PBEsol predicts that cobalt palladium germanide (CoPd3Ge2) (space group No. 156) has a DOS within ~0.4 eV of EF of 0.572 states/eV per atom, a degree of spin polarisation around EF of -17.26 % and a highest spin moment of any atom of 0.988 μ_B.

HSE06 gives iron aluminum indium silicide (Fe3AlInSi3) (space group No. 2) (ε_biax = +2% in the (001) plane, all other strains zero) a calculated lowest direct bandgap of 1.109 eV and a mean in-plane stress (negative in compression) of 7.854 GPa.

PBEsol gives chromium nickel phosphide (CrNi6P) (space group No. 123) a DOS within ~0.2 eV of EF of 1.068 states/eV per atom, a degree of spin polarisation around EF of 42.48 % and a highest spin moment of any atom of 1.953 μ_B.

rev-vdW-DF2 predicts that hafnium zirconium selenide (HfZrSe6) (space group No. 6) has a volume per atom of 24 Å³ per atom.

r2SCAN predicts that CdPb2S2Se (space group No. 44) (strained +2.25% in shear between [001] and [100]) has an orientationally averaged effective hole mass (harmonic average) of 0.263 m_0, an E_strain of 1.234 meV per atom and a shearing stress (τ) of 0.694 GPa.

PBEsol predicts that yttrium sulfide (YS2) (space group No. 12) has a compression modulus of 77 GPa.

r²SCAN+rVV10 predicts that C2H10BN (space group No. 14) (remark: doubtful) has an orientationally averaged effective hole mass (harmonic average) of 2.731 m_0.

r2SCAN predicts that Al4As2CdP2S (space group No. 6) (ε_biax = +1.5% in the (001) plane, all other strains zero) has an E_strain of 5.584 meV per atom and a mean in-plane stress (negative in compression) of 2.673 GPa.

mTASK gives BaLaPSe (space group No. 160) an orientationally averaged effective hole mass (harmonic average) of 0.690 m_0.

r2SCAN gives potassium zinc fluoride (KZn2F5) (space group No. 71) a formation energy from the elements of -2.7 eV per atom.

PBEsol predicts that titanium vanadium nickel silicide (TiV2NiSi2) (space group No. 166) has a formation energy from the elements of -0.1 eV per atom.

LDA gives CsCl-type CoSi (space group Pm-3m) a net spin moment of 0.2 Bohr magnetons per atom.

r²SCAN+D3(BJ) predicts that zirconium tin platinum selenide (ZrSnPt3Se10) (space group No. 156) has a unit-cell parameter a of 3.755 angstrom, a c-axis lattice parameter of 28.02 angstrom, a density of 7.691 g/cm^3, a ⟨dNN⟩ of 2.586 angstrom, a smallest first-neighbour distance of zirconium of 2.682 angstrom and a longest Zr–neighbour distance in the first coordination sphere of 2.688 angstrom.

HSE06 gives TiW2NiSi4 (space group Pm) (+1.2% uniaxial strain along [010]) a DOS within ~0.2 eV of EF of 0.505 states/eV per atom.

r2SCAN gives a sheet of Se3Sn4Te (strained +1.5% along both in-plane axes) an ionization potential of 4.8 eV.

PBEsol gives Cd5S2Se2Te (space group No. 2) a unit-cell parameter a of 3.953 angstrom, a cell parameter along the b axis of 6.893 angstrom, a c-axis lattice parameter of 8.911 angstrom, a density of 6.806 g/cm^3 and a ⟨dNN⟩ of 2.708 angstrom.